First-principles data

r²SCAN predicts that IrLa2O2P2Ru (space group No. 115) has an imaginary part of the interband dielectric function at 0.5 eV of 0.02, an imaginary part of the interband dielectric function at 0.75 eV of 0.00, an imaginary part of the interband dielectric function at 1 eV of 0.56, an imaginary part of the interband dielectric function at 1.25 eV of 3.2, an imaginary part of the interband dielectric function at 1.5 eV of 6.6 and an imaginary part of the interband dielectric function at 2 eV of 11.
r2SCAN+rVV10 predicts that Br2CaIK (space group No. 63) has a hole effective mass along [100] of 0.46 m_e and a c-axis hole effective mass of 3.9 m_e.
r²SCAN gives HfN5Ti5 (space group No. 12) a plasma frequency of 3.62 eV, an rms Fermi velocity ⟨v_F²⟩^(1/2) of 3.24 ×10⁵ m/s, an interconnect figure of merit ρλ of 14.3 ×10⁻¹⁶ Ω m², a minimum unscreened plasma frequency of 2.91 eV, a largest principal plasma frequency of 3.95 eV and a ρλ product along the best axis of 12.7 ×10⁻¹⁶ Ω m².
r2SCAN+U gives CaMn2O14P4 (space group No. 1) an energy above hull (E_hull) of 27 meV atom⁻¹ and a calculated density of 3.25 g/cm^3.
r²SCAN gives Mn6Ni16Si7 (space group No. 225) a stiffness matrix element C11 of 293 GPa, a stiffness matrix element C12 of 124 GPa and a stiffness matrix element C44 of 99.5 GPa.
r²SCAN gives CaPd4Zn8 (space group I4/mmm) a mean atomic volume of 15.8 Å³/atom.
r²SCAN gives AsHPaRu (space group No. 129) a volume-specific absorption cross-section σ_abs/V of a small sphere in H₂O (400–700 nm) of 10 μm²/μm³ and a volume-specific absorption cross-section σ_abs/V of a small sphere in H₂O (700–1350 nm) of 4.7 μm²/μm³.
r²SCAN predicts that NiRh4SnZn2 (space group No. 123) has a reflectance at 450 nm of 56 %, a reflectance at 550 nm of 58 %, a reflectance at 633 nm of 59 % and a reflectance at 650 nm of 59 %.
r²SCAN gives Ag3Sr4Zn (space group No. 25) a 4d orbital population per Ag atom (occupied states) of 9.9, a normalized first moment of the occupied Ag 4d projected density of states about E_F of -5.05 eV, a 3d orbital population per Zn atom (occupied states) of 10 and a normalized first moment of the occupied Zn 3d projected density of states about E_F of -7.41 eV.
r2SCAN+rVV10 predicts that C20H11F2NO2 (space group P-1) has a 2p orbital population per N atom (occupied states) of 3.6, a nitrogen 2p band centre (filled states only, valence band top at zero) of -3.46 eV, a 2p orbital population per F atom (occupied states) of 5.2 and a fluorine 2p band centre (filled states only, valence band top at zero) of -6.40 eV.
r²SCAN gives CoNi2Sc4Zn (space group No. 166) a 3d orbital population per Sc atom (occupied states) of 2.0, a normalized first moment of the occupied Sc 3d projected density of states about E_F of -1.97 eV, a 3d orbital population per Co atom (occupied states) of 7.9, a normalized first moment of the occupied Co 3d projected density of states about E_F of -2.10 eV, a 3d orbital population per Ni atom (occupied states) of 8.8 and a normalized first moment of the occupied Ni 3d projected density of states about E_F of -2.26 eV.
r²SCAN gives AsNiV6 (space group No. 200) a magnetisation μ_0M of 0.37 T and a spin polarisation P(E_F) of 10 %.
r²SCAN predicts that Ba3Sr7Ca2 (space group Cmmm) has a magnetization M of 0.11 μB per atom.
r²SCAN gives Ti4IrZn (space group P4/mmm) a calculated energy gap of 0.00 eV.
r2SCAN+rVV10 shifted to the HSE06 gap predicts that Ca2Cl8NaSc (space group No. 10) has an absorption threshold for vertical transitions at α = 1 μm⁻¹ of 5.40 eV, a calculated absorption onset relative to the band gap of 0.04 eV, an absorption threshold for vertical transitions at α = 10 μm⁻¹ of 5.58 eV, a direct optical absorption coefficient α at λ = 589 nm of 0.00 per μm and an ideal solar cell efficiency η (thickness L = 0.5 μm, direct absorption) of 0.0 %.
r²SCAN gives La4CoInTe (space group Cmcm) a 5d orbital population per La atom (occupied states) of 2.2, a normalized first moment of the occupied La 5d projected density of states about E_F of -1.92 eV, a 4f orbital population per La atom (occupied states) of 0.2, a normalized first moment of the occupied La 4f projected density of states about E_F of -1.42 eV, a 3d orbital population per Co atom (occupied states) of 7.9 and a normalized first moment of the occupied Co 3d projected density of states about E_F of -2.20 eV.